Computed values

Task: estimate the LAK on r2SCAN geometries result for an O atom (bonded to 2 Ga and 1 Zn; to 2 Ga and 2 Zn without the defect; 3.47 Å from the defect) at interstitial H (charge +1; as a hydroxyl; nearest metals Ga at 2.4 Å, Zn at 2.6 Å, Zn at 2.9 Å, Ga at 3.2 Å and Zn at 3.2 Å) in a-GaZnO (Ga:Zn = 1:1) (remark: such values missed their lab check; a learned potential made the glass; includes a lasting rearrangement of the glass).
Answer: ¹⁷O QCC (C_Q) 4.40 MHz

Q: What does PBEsol ΔSCF on r2SCAN geometries give for a defect pair of a magnesium-for-hafnium substitution and a titanium-for-hafnium substitution ($\mathrm{Mg_{Hf}}$–$\mathrm{Ti_{Hf}}$) in monoclinic hafnium(IV) oxide in P2$_1$/c (charge -2, atom: O with 1 Ti at 1.80 Å, 1 Mg at 2.09 Å and 1 Hf at 2.14 Å, 1.8 Å from the defect) (remark: such values missed their lab check)?
A: The O 1s binding energy shift with respect to the corresponding site in the pristine bulk is -0.51 eV and the ΔE$_B$(O 1s) relative to the perfect-crystal O site average is -0.75 eV.

Q: What does LAK with a full core hole on r2SCAN geometries give for an O atom (neighbours Ga at 1.81 Å (which has 4 O), In at 2.07 Å (4 O), In at 2.42 Å (6 O); 2.03 Å from the defect) at an O vacancy (charge +2; the missing O was bonded to 1 In and 2 Ga; nearest metals Ga at 2.0 Å, In at 2.4 Å, Ga at 3.0 Å, Ga at 3.1 Å and Ga at 3.2 Å) in amorphous In-Ga-Zn oxide (In:Ga:Zn = 1:2:1) (1 eV broadening, energy scale calibrated to ZnO's measured peak) (remark: such values missed their lab check; a learned potential made the glass)?
A: The O K-edge XANES onset energy at σ = 0.25 Mb is 531.07 eV, the center of gravity of the O K-edge absorption from 528 to 548 eV is 538.11 eV, the O K-edge XAS peak position (1st of 4 peaks) is 532.9 eV, the energy of the 2nd of 4 peaks in the O K-edge XANES is 535.7 eV, the position of the 3rd of 4 oxygen K-edge X-ray absorption peaks is 538.6 eV and the photon energy of the 4th of 4 absorption maxima at the oxygen K edge is 544.1 eV.

Q: What does HSE06-D3(BJ)//r2SCAN+rVV10 with a CCSD(T) cluster correction give for the reaction F* + H* → HF(g) (recombinative desorption) at two top atoms that face each other across a trough (Si-F and Ge-H) on H-terminated Si(110) except at the reaction site (surface cell area 1.25 nm²) (remark: not checked against measurements)?
A: The reaction energy ΔE before by-product desorption, products adsorbed is 3.00 eV.

Task: estimate the r2SCAN ΔSCF on r2SCAN+rVV10 geometries result for a surface Zr atom (bonded to 6 O, and to N of the adsorbate; 1.2 Å below the adsorbate-free surface's top heavy atom) beside reacted Ta(NtBu)(NEt2)3 (split into C12H29N3Ta (on O and Zr) and C4H10N (on Zr)) on clean m-ZrO$_2$($\bar{1}$11) (at a coverage of 0.56/nm²) (remark: its lab check passed, but had no case like this; other products may be lower; less sure for a transition metal in a compound).
Answer: ΔE$_B$(Zr 3d5/2) relative to the substrate line -0.51 eV, initial-state Zr 3d5/2 chemical shift referenced to the substrate signal -0.40 eV and final-state (screening) contribution to the Zr 3d5/2 binding energy shift from the substrate line -0.11 eV

Q: What does optB88-vdW//rev-vdW-DF2 give for N(CH3)2 adsorbed on Al/Cu-terminated θ-CuAl2(101) (remark: the same calculation in rev-vdW-DF2 missed its lab check)?
A: The formation energy relative to CH$_4$(g), NH$_3$(g) and H$_2$(g) is 0.70 eV.

Task: estimate the r2SCAN on PBEsol geometries result for Os randomly substituted for Si in osmium monosilicide in Pm$\bar{3}$m (6.1 per 100 lattice sites, i.e. 12% of the Si sublattice, ferromagnetic initialization) (remark: this functional tends to overestimate metals' moments; relaxed without spin).
Answer: magnetic moment magnitude averaged over atoms 0.01 μB and largest absolute magnetic moment on any atom 1.20 μB

Q: What does optB88-vdW//rev-vdW-DF2 give for Ru(tmm)(CO)3 adsorbed on Ru(10-15) precovered with 8.9 O per nm² (1.69 nm² cell, tmm: trimethylenemethane) (remark: the same calculation in rev-vdW-DF2 missed its lab check on clean surfaces; the layer rearranges into a higher form than its reference, and a lower one may exist; an adsorbed state may be short-lived; the layer has a lower arrangement that the search missed; the search may have missed a lower arrangement of the layer)?
A: The energy of adsorption (negative = exothermic) is -2.71 eV.